{"compound": "Cr6IrSi", "space_group": "Pm-3", "method": "PBE", "formation energy [eV per atom]": -0.21}
{"compound": "EuGaO4P", "space_group": "P21/m", "method": "r2SCAN", "formation energy [eV per atom]": -2.42}
{"compound": "MgZnTeSe", "space_group": "R3m", "method": "r2SCAN+rVV10", "formation energy [eV per atom]": -0.97}
{"compound": "BaCd(CO3)2", "space_group": "R-3c", "method": "r2SCAN", "formation energy [eV per atom]": -1.95}
{"compound": "Cd2SeS2I2", "space_group": "Amm2", "method": "HSE06", "formation energy [eV per atom]": -0.47}
{"compound": "BBeLa", "space_group": "P-6m2", "method": "r2SCAN", "formation energy [eV per atom]": 0.01}
{"compound": "Ir5Mn3Nb2", "space_group": "P4/m", "method": "PBE", "formation energy [eV per atom]": -0.40}
{"compound": "MnAlBO4", "space_group": "Pnma", "method": "r2SCAN+U", "formation energy [eV per atom]": -2.78}
{"compound": "Br2ClINb", "space_group": "Immm", "method": "r2SCAN+rVV10", "formation energy [eV per atom]": -1.07}
{"compound": "C2N3Rb", "space_group": "R3", "system": "NSP calculation", "method": "r2SCAN", "formation energy [eV per atom]": -0.20}
{"compound": "In5LaRh", "space_group": "P4/mmm", "method": "r2SCAN", "formation energy [eV per atom]": -0.58}
{"compound": "MnV5O6", "space_group": "P-3m1", "method": "r2SCAN+U", "formation energy [eV per atom]": -2.09}
{"compound": "Ir5La", "space_group": "P6/mmm", "method": "r2SCAN", "formation energy [eV per atom]": -0.31}
{"compound": "MnCl2", "space_group": "P2/m", "method": "PBE", "formation energy [eV per atom]": -1.09, "expt.": "MnCl2 (CdI2 type): formation enthalpy = -481 kJ/mol, or -1.66 eV/atom"}
{"compound": "B2Co5MnTa2", "space_group": "P4/mbm", "method": "PBE", "formation energy [eV per atom]": -0.39}
{"compound": "CoH6K2Li", "space_group": "Fm-3m", "method": "HSE06", "formation energy [eV per atom]": -0.26}